We ran MACE-MPA-0 (machine-learned potential) on Zn2SiGeAs4 (Pc) and found that its lowest q = 0 optical phonon frequency ν_opt (minus sign if imaginary) is 58.89 cm⁻¹.

We ran EAM (force field) on Co2AlNi (Pmmm) and found that its lowest q = 0 optical phonon frequency ν_opt (minus sign if imaginary) is 109.7 cm⁻¹.

When NiAs-type RhBi is calculated with DFT (PBEsol), the lowest q = 0 optical phonon frequency ν_opt (minus sign if imaginary) is 91.29 cm⁻¹.

When trinickel silicide (Ni3Si) (Pm-3m) (+2.4% equibiaxial strain in (111)) is calculated with GFN1-xTB (tight binding), the lowest q = 0 optical phonon frequency ν_opt (minus sign if imaginary) is -90.19 cm⁻¹.

When GeSi3 (R3m) (at p = 3 GPa) is calculated with DFT-LDA, the lowest q = 0 optical phonon frequency ν_opt (minus sign if imaginary) is 89.74 cm⁻¹.

We ran DFT-LDA on Co6ZnGeC2 (P4/mmm) and found that its lowest q = 0 optical phonon frequency ν_opt (minus sign if imaginary) is 94.33 cm⁻¹.

We ran SevenNet-l3i5 (machine-learned potential) on Zr4CrN5 (I4/m) and found that its lowest q = 0 optical phonon frequency ν_opt (minus sign if imaginary) is -129.5 cm⁻¹.

We ran DFT (PBEsol) on a sheet of carbon (C) (uniaxially strained in-plane by +1%, normal to a shortest lattice vector) and found that its lowest q = 0 optical phonon frequency ν_opt (minus sign if imaginary) is 875.5 cm⁻¹.

When Ti3Co2Ni2Si5 (Pmm2) is calculated with MACE-MPA-0 (machine-learned potential), the lowest q = 0 optical phonon frequency ν_opt (minus sign if imaginary) is 78.48 cm⁻¹.

When Sc3Al2GaN6 (Pmm2) is calculated with MACE-MPA-0 (machine-learned potential), the lowest q = 0 optical phonon frequency ν_opt (minus sign if imaginary) is -69.59 cm⁻¹.

We ran SevenNet-l3i5+D3(BJ) (machine-learned potential) on Ga4PN3 (P-43m) (at p = 10 GPa) and found that its lowest q = 0 optical phonon frequency ν_opt (minus sign if imaginary) is 134.6 cm⁻¹.

When a sheet of TaWS4 (+4.5% in-plane biaxial strain) is calculated with DFT (PBEsol), the lowest q = 0 optical phonon frequency ν_opt (minus sign if imaginary) is 105.9 cm⁻¹.